Calculated properties

## AlCl3 adsorbed on Al/Sc-terminated Al3Sc(111) precovered with 16.4 Al per nm², 1.16 nm² cell
r2SCAN+rVV10//rev-vdW-DF2 results
remark: the same calculation in rev-vdW-DF2 missed its lab check on clean surfaces; the surface itself rearranges; an adsorbed state may be short-lived
adsorption energy (negative if bound): -1.63 eV
change in adsorption energy from the clean surface (positive if weaker): 0.22 eV

## BH₃ on I-precovered Mo(321) (6.3 I/nm²), in-plane cell area 1.11 nm²
optB88-vdW//rev-vdW-DF2 results
remark: the same calculation in rev-vdW-DF2 missed its lab check on clean surfaces
adsorption energy (negative if bound): -1.99 eV
change in adsorption energy from the clean surface (positive if weaker): 0.65 eV

## aniline adsorbed on fluorinated bixbyite In2O3(111), with 10.1 F per nm², molecularly adsorbed at 0.56 per nm²
HSE06-D3//r2SCAN+rVV10 results
remark: not checked against measurements; one of several forms of this termination; a bond of the surface opens
adsorption energy (negative if bound): -1.81 eV

## W(CO)6 adsorbed on bare Si0.5Ge0.5(100), with buckled dimers (p(2×2)), coverage 0.82 per nm², intact
ωB97M-V//r2SCAN+rVV10 results
remark: the same calculation in r2SCAN+rVV10 missed its lab check; one random arrangement of the alloy
adsorption energy (negative if bound): -0.63 eV

## N₂ on NbSi₂(101̄2) with Si termination and an N precoverage of 5.9 per nm², in-plane cell area 1.53 nm²
r2SCAN+rVV10//rev-vdW-DF2 results
remark: the same calculation in rev-vdW-DF2 missed its lab check on clean surfaces; the surface itself rearranges; the layer rearranges into a lower form than its reference
adsorption energy (negative if bound): -0.36 eV
change in adsorption energy from the clean surface (positive if weaker): 0.09 eV

## HBr adsorbed on bare zinc-blende ZnS(110), coverage 0.82 per nm², intact
HSE06-D3//r2SCAN+rVV10 results
remark: the same calculation in r2SCAN+rVV10 missed its lab check; at best metastable, as a reacted form is lower in r2SCAN+rVV10
adsorption energy (negative if bound): -0.47 eV

## iPrOH adsorbed on bare rutile TiO2(110), molecularly adsorbed at 0.87 per nm²
HSE06-D3//r2SCAN+rVV10 results
remark: depends on the slab's thickness
adsorption energy (negative if bound): -1.52 eV

## NF₃ adsorbed on hydroxylated β-Ga₂O₃(010) with 5.8 terminal OH and 5.8 bridging OH per nm², molecularly adsorbed at 0.73 per nm²
RPBE-D3//r2SCAN+rVV10 results
remark: not checked against measurements; at best metastable, as a reacted form is lower in r2SCAN+rVV10
adsorption energy (negative if bound): -0.15 eV

## H₂ on iodine-covered, Al-terminated θ-CuAl₂(001) (I coverage 6.8 nm⁻²), in-plane cell area 1.46 nm²
rev-vdW-DF2 results
remark: this method missed its lab check on clean surfaces
adsorption energy (negative if bound): -0.06 eV
change in adsorption energy from the clean surface (positive if weaker): 0.00 eV

## N2O adsorbed on bare Cu(100), coverage 0.99 per nm², intact
rev-vdW-DF2 results
remark: the same calculation in r2SCAN+rVV10 missed its lab check; at best metastable, as a reacted form is lower in r2SCAN+rVV10
adsorption energy (negative if bound): -0.22 eV

## AlI3 adsorbed on Al-terminated γ-TiAl(110) precovered with 4.4 N(CH3)2 per nm², in-plane cell area 1.37 nm²
rev-vdW-DF2 results
remark: this method missed its lab check on clean surfaces; the surface itself rearranges; the layer rearranges into a higher form than its reference, and a lower one may exist
adsorption energy (negative if bound): -0.79 eV

## PH3 adsorbed on fluorinated monoclinic ZrO2(001), with 7.5 bridging F per nm², coverage 0.93 per nm², intact
rev-vdW-DF2//r2SCAN+rVV10 results
remark: not checked against measurements
adsorption energy (negative if bound): -0.70 eV